First-principles data

Crystal  Space group  measured  Functional  Remark  Result
CaNi3Se4  R-3m  -  DFT (r2SCAN)  the magnetic order is undecided  largest atom-resolved magnetic moment 1.12 μB; saturation magnetisation μ_0M_s 0.00 T; magnitude of the spin polarisation of the Fermi-level density of states 0.00 %
FeF3  P41212  FeF3 (R-3c): saturation magnetisation 0.00402 T (300 K, weak ferromagnetic moment); FeF3 (pyrochlore, Fd-3m): ordered moment 3.32 μB (for Fe, neutron diffraction)  r2SCAN+U  -  largest atom-resolved magnetic moment 3.86 μB; saturation magnetisation μ_0M_s 0.00 T; min(E_non-FM) − EFM -102 meV per magnetic atom
KMnMoO4F  C2/c  -  DFT (r2SCAN)  -  largest atom-resolved magnetic moment 4.13 μB; saturation magnetisation μ_0M_s 0.00 T; min(E_non-FM) − EFM -33 meV per magnetic atom
CoAu2Te5  P-1  -  r2SCAN+rVV10  the magnetic order is undecided  largest atom-resolved magnetic moment 0.14 μB; saturation magnetisation μ_0M_s 0.00 T; magnitude of the spin polarisation of the Fermi-level density of states 14 %; min(E_non-FM) − EFM 0.0 meV per magnetic atom